Simulation summary

## Ge6SiC5 in Cm
LDA results
remark: doubtful: it includes the strain energy of another functional's geometry
formation energy per atom: 0.71 eV atom⁻¹

## CuIn in Pm3̄m, cubic
LDA results
remark: doubtful: it includes the strain energy of another functional's geometry
formation energy per atom: 0.14 eV atom⁻¹

## InBAsSb in Pmm2
LDA results
remark: doubtful: it includes the strain energy of another functional's geometry
formation energy per atom: 0.30 eV atom⁻¹

## LaYAl₂O₆ in P4/mmm, tetragonal
PW91 results
remark: doubtful: it includes the strain energy of another functional's geometry
formation energy per atom: -3.36 eV atom⁻¹

## MoNbS₄ in Cmmm, orthorhombic
r²SCAN results
formation energy per atom: -0.81 eV atom⁻¹

## Mg₃PAs in Pmm2, orthorhombic
PBE+D3 results
formation energy per atom: -0.58 eV atom⁻¹

## ZrMo₂NbN₄ in Cmmm, orthorhombic
PBEsol results
formation energy per atom: -0.93 eV atom⁻¹

## AuSbS2 in C2/c
PBE results
formation energy per atom: -0.17 eV atom⁻¹

## cubic niobium(III) nitride
PBE results
formation energy per atom: -1.04 eV atom⁻¹
observed: NbN (hexagonal): formation enthalpy -55.9 kcal/mol (298 K)

## In2GaAl2N5 in R3m
PET-OMat-S (machine-learned potential) results
formation energy per atom: -0.57 eV atom⁻¹

## Al₂SeS in P6̄m2, hexagonal
PBE+D3(BJ) results
formation energy per atom: -0.78 eV atom⁻¹

## SbVTe₄ in P6̄m2, hexagonal
LDA results
remark: doubtful: it includes the strain energy of another functional's geometry
formation energy per atom: -0.06 eV atom⁻¹

## PbSiC₂ in P3m1, trigonal
PBE+D3(BJ) results
formation energy per atom: 0.91 eV atom⁻¹

## Mn₂CrCo in Pmm2, orthorhombic
LDA results
remark: doubtful: it includes the strain energy of another functional's geometry
formation energy per atom: 0.03 eV atom⁻¹

## tetrataenite (FeNi)
PBEsol results
formation energy per atom: -0.05 eV atom⁻¹

## WNbCN in P-6m2
r²SCAN results
remark: doubtful: it includes the strain energy of another functional's geometry
formation energy per atom: -0.44 eV atom⁻¹

## Mn₅Ge₃ in P6₃/mcm, hexagonal
WC results
remark: doubtful: it includes the strain energy of another functional's geometry
formation energy per atom: -0.10 eV atom⁻¹

## FeNi₃Si₈ in Cmmm, orthorhombic
r²SCAN results
formation energy per atom: -0.36 eV atom⁻¹

## WCrP₂I₂ in P6̄m2, hexagonal
PBE results
remark: doubtful: it includes the strain energy of another functional's geometry
formation energy per atom: 0.40 eV atom⁻¹

## CoIrNi2Si4 in Pm
r²SCAN results
remark: doubtful: it includes the strain energy of another functional's geometry
formation energy per atom: -0.53 eV atom⁻¹

## BAs in Fm-3m
revPBE results
remark: doubtful: it includes the strain energy of another functional's geometry
formation energy per atom: 0.88 eV atom⁻¹

## TiW3C2 in P63/mmc
SevenNet-0 (machine-learned potential) results
formation energy per atom: 0.03 eV atom⁻¹

## NbMoS₂Se₂ in P6̄m2, hexagonal
PET-OMat-S (machine-learned potential) results
remark: doubtful: it includes the strain energy of another functional's geometry
formation energy per atom: -0.83 eV atom⁻¹

## magnesium hafnate (MgHfO₃) in R3m, rhombohedral
MACE-MPA-0 (machine-learned potential) results
formation energy per atom: -3.01 eV atom⁻¹

## Pb₂SSe in P4/mmm, tetragonal
revTPSS results
remark: doubtful: it includes the strain energy of another functional's geometry
formation energy per atom: -0.54 eV atom⁻¹

## Hf₂VO₆ in P3̄m1, trigonal
PBE results
remark: doubtful: it includes the strain energy of another functional's geometry
formation energy per atom: -2.95 eV atom⁻¹

## Pb₂ZrSnO₆ in R3m, rhombohedral
r²SCAN results
formation energy per atom: -2.20 eV atom⁻¹

## HfSn₄S₁₀ in P3̄m1, trigonal
MACE-MPA-0+D3(BJ) (machine-learned potential) results
formation energy per atom: -0.78 eV atom⁻¹

## TiZr2O6 in C222
PBEsol results
formation energy per atom: -3.14 eV atom⁻¹

## LiFe₆P₄ in P6̄m2, hexagonal
r²SCAN results
remark: doubtful
formation energy per atom: -0.38 eV atom⁻¹

## Cs₂Rb₂NCl in Pm, monoclinic
PBEsol results
formation energy per atom: -0.31 eV atom⁻¹

## Hf₄CN₃ in Pmmm, orthorhombic
SevenNet-l3i5 (machine-learned potential) results
formation energy per atom: -1.63 eV atom⁻¹